crystal	symmetry	functional	surface energy [J/m^2]
Be17Zr2(10-14) slab	R-3m, #166	r2SCAN+rVV10	3.0
CdPdSb(110) slab	F-43m, #216	r2SCAN meta-GGA	0.8